Calculated properties

Q: What does PBEsol give for rhombohedral Ba₂AuN in R3̄m?
A: The second-order elastic constant C33 is 81.59 GPa, the second-order elastic constant C44 is 25.93 GPa, the Poisson's ratio (Voigt–Reuss–Hill average) is 0.309, the speed of sound (longitudinal, polycrystalline) is 3.015 km s⁻¹, the polycrystalline transverse sound velocity is 1.585 km s⁻¹ and the Debye characteristic temperature from elastic data is 175.6 K.

Q: What does PBEsol give for rhombohedral Nb₂WAl₃ in R3̄m?
A: The second-order elastic constant C33 is 318.1 GPa, the second-order elastic constant C44 is 112.2 GPa, the isotropically averaged Drude plasma energy is 3.787 eV, the unscreened plasma energy in the basal plane is 3.505 eV, the intraband plasma frequency ω_p (E ∥ c) is 4.294 eV and the ⟨ρλ⟩ (orientational average) is 14.04 10⁻¹⁶ Ω m².